{"compound": "AlSi2Ta5", "space_group": "#69", "system": "Sn-on-Al substitution (Sn_Al), 1 in 4", "method": "DFT-r2SCAN", "substitution energy [eV]": 0.89}
{"compound": "As3CuGe2", "space_group": "#9", "system": "Si-on-Ge substitution (Si_Ge) (site 1 of 2), 1 in 12", "method": "DFT (LDA)", "remark": "doubtful: it includes the strain energy of another functional's geometry", "substitution energy [eV]": -0.05}
{"compound": "Zr2PdAu3", "space_group": "P4mm", "system": "Ni substituting for Pd, 1 in 4", "method": "DFT-r2SCAN", "substitution energy [eV]": 0.91}
{"compound": "La3Ir8In", "space_group": "Cm", "system": "Ru substituting for Ir (site 2 of 4), 1 in 24", "method": "DFT-r2SCAN", "substitution energy [eV]": 0.92}
{"compound": "TlCuMnSe2", "space_group": "I-4m2", "system": "Al substituting for Mn, 1 in 5", "method": "DFT (LDA)", "remark": "not the ground state; doubtful: it includes the strain energy of another functional's geometry", "substitution energy [eV]": -1.49}
{"compound": "wolframite-type scandium orthotantalate", "space_group": "#13", "system": "vanadium-on-Sc substitution, 1 in 4", "method": "r2SCAN+D3(BJ)", "substitution energy [eV]": 3.56}
{"compound": "B4CaV", "space_group": "#191", "system": "Ti-on-vanadium substitution (Ti_V), 1 in 4", "method": "MACE-MPA-0 (machine-learned potential)", "substitution energy [eV]": -1.12}
{"compound": "I4MgV", "space_group": "#166", "system": "Sc-on-Mg substitution (Sc_Mg), 1 in 4", "method": "MACE-MPA-0+D3(BJ) (machine-learned potential)", "substitution energy [eV]": -0.17}
{"compound": "Hf2Ge", "space_group": "I4/mcm", "system": "Zr substituting for Hf, 1 in 16", "method": "DFT-PBEsol", "substitution energy [eV]": -0.13}
{"compound": "Mg3BN3 (magnesium boronitride)", "space_group": "#194", "system": "Cr-on-Mg substitution (Cr_Mg) (4-fold site), 1 in 18", "method": "r2SCAN+rVV10", "substitution energy [eV]": 2.38}
{"compound": "Bi2Ge2MgPt7", "space_group": "#69", "system": "Sb-on-Ge substitution (Sb_Ge), 1 in 4", "method": "SG4", "remark": "doubtful: it includes the strain energy of another functional's geometry", "substitution energy [eV]": -0.07}
{"compound": "Hf2CoAl8", "space_group": "Cmmm", "system": "Sn substituting for Al (site 1 of 3), 1 in 24", "method": "DFT-PBEsol", "substitution energy [eV]": 0.83}